TiBaPN [P4/nmm] / HSE06 / D(E) averaged from about 0.4 eV below to about 0.4 eV above E_F: 0.066 states/eV per atom
Pt4TiS3Se7 [Cm], antimony-on-selenium substitution (site 5 of 7), 14.3% Sb / r2SCAN+D3(BJ) / D(E) averaged from about 0.4 eV below to about 0.4 eV above E_F: 0.210 states/eV per atom
AuPd7 [Fm-3m] / HSE06 / D(E) averaged from about 0.4 eV below to about 0.4 eV above E_F: 1.174 states/eV per atom / elastic constant C11: 141.4 GPa / elastic constant C12: 183.9 GPa / elastic constant C44: 41.09 GPa
Sc2TeSe [R3m] / r2SCAN+SOC / D(E) averaged from about 0.4 eV below to about 0.4 eV above E_F: 0.461 states/eV per atom
Co3Ru3W2 [P-6m2], vanadium-on-tungsten substitution (site 2 of 2), 1 in 6 / LDA / D(E) averaged from about 0.4 eV below to about 0.4 eV above E_F: 1.056 states/eV per atom
SnPdNiHf [F-43m] / AM05 / D(E) averaged from about 0.4 eV below to about 0.4 eV above E_F: 0.490 states/eV per atom
Mg4SrBa3 [P4/mmm] / LAK / D(E) averaged from about 0.4 eV below to about 0.4 eV above E_F: 0.924 states/eV per atom
Ti3WZrC5 [R3m] / optB86b-vdW / D(E) averaged from about 0.4 eV below to about 0.4 eV above E_F: 0.279 states/eV per atom
SnGaZr4N2 [P-6m2] / HSE06 / D(E) averaged from about 0.4 eV below to about 0.4 eV above E_F: 0.329 states/eV per atom
NbZr3O [R-3m] / GAM / D(E) averaged from about 0.4 eV below to about 0.4 eV above E_F: 0.794 states/eV per atom
Hf3S3Se2Te [P3m1], Bi substituting for Te, 1 in 4 / vdW-DF-cx / D(E) averaged from about 0.4 eV below to about 0.4 eV above E_F: 0.211 states/eV per atom
Cr2GaC MAX phase [P63/mmc], Pb substituting for Ga, 12.5% Pb / TM (remark: doubtful) / D(E) averaged from about 0.4 eV below to about 0.4 eV above E_F: 0.741 states/eV per atom / spin polarization near the Fermi level: 8.49 % / M_tot per cell: 4.637 μB / maximum local spin moment: 1.555 μB